When 1T-VSe2 (+1.6% biaxial (0001) strain at constant perpendicular cell length) is calculated with HSE06+D3(BJ), the magnetic moment is 0.34 μB per atom.
We ran DFT-HSE06 on LaCu3Al2 in P6/mmm and found that its volume is 17.4 Å³ per atom.
We ran DFT-PBEsol on TiTaMoAl in Pmmm (remark: doubtful: it relaxed to a cell whose proportions differ from the given one's by over 8%) and found that its lowest optical phonon at the zone centre (negative if imaginary) is 131.8 cm⁻¹.
We ran SG4 on LaIn in Cmcm and found that its formation energy is -0.47 eV per atom.
We ran optB88-vdW on SrCaGe2Se4 in P2/m (+2.4% biaxial strain in the (001) plane) and found that its volume is 26.7 Å³ per atom.
When TiNbZn2 in P4/mmm is calculated with DFT-r2SCAN, the lattice constant a is 3.982 Å, the lattice constant c is 3.903 Å, the density is 7.287 g/cm³ and the mean distance to the nearest neighbour is 2.788 Å.
We ran DFT-r2SCAN on LuZr3Al8 in P3m1 and found that its phonon-limited resistivity at 300 K is 31.5 μΩ cm.
We ran DFT-HSE06 on TiRhCu in C2/c (+3% biaxial strain in the (010) plane) and found that its density of states within about 0.2 eV of the Fermi level is 0.344 states/eV per atom, its energy relative to the unstrained cell is 25.04 meV/atom and its mean in-plane stress, positive in tension is 9.155 GPa.